Within transition-state theory on PBEsol with r²SCAN+rVV10's prefactor, an Ir monomer at a B step, the kind with triangular microfacets, on Ir(111) (remark: the same calculation in r2SCAN+rVV10 missed its lab check on barriers) is found to have a rate per path of hopping on the terrace (25 °C) of 330000 s⁻¹, a rate per path of hopping on the terrace (100 °C) of 7.9e+06 s⁻¹, a rate per path of hopping on the terrace (250 °C) of 2.9e+08 s⁻¹ and a rate per path of hopping on the terrace (400 °C) of 2.2e+09 s⁻¹.
a single Rh adatom at a B-type step on Rh(111) with W in every other edge site was studied in transition-state theory on PBEsol (remark: the same calculation in r2SCAN+rVV10 missed its lab check on barriers; the added element's arrangement is assumed), where its rate per path of hopping on the terrace (25 °C) equals 1.6e+07 s⁻¹, its rate per path of hopping on the terrace (100 °C) equals 1.8e+08 s⁻¹, its rate per path of hopping on the terrace (250 °C) equals 2.7e+09 s⁻¹ and its rate per path of hopping on the terrace (400 °C) equals 1.2e+10 s⁻¹.